Computed values

dolomite-type SrSn(BO3)2 (R-3) by DFT-r2SCAN → tin 5s occupation number per atom 0.6, DOS-weighted average of E − E$_{VBM}$ over occupied Sn 5s states -7.17 eV, tin 5p occupation number per atom 0.9, DOS-weighted average of E − E$_{VBM}$ over occupied Sn 5p states -4.65 eV, boron 2p occupation number per atom 1.0, DOS-weighted average of E − E$_{VBM}$ over occupied B 2p states -4.12 eV
As$_2$Cs$_2$KSc (Ibam) by r2SCAN+rVV10 → ΔH$_f$ -0.91 eV per atom
C13H8AuN3S2 (#5) by r2SCAN+rVV10 → ⟨V$_{Bader}$⟩(Au) 19.9 Å^3, ⟨V$_{Bader}$⟩(C) 10.8 Å^3, ⟨V$_{Bader}$⟩(N) 17.3 Å^3, ⟨V$_{Bader}$⟩(H) 6.0 Å^3, ⟨V$_{Bader}$⟩(S) 28.4 Å^3
Cl$_6$KMgPb (P$\bar{3}$1c) by r2SCAN+rVV10 → electron mass m* in the basal (ab) plane 14 m_e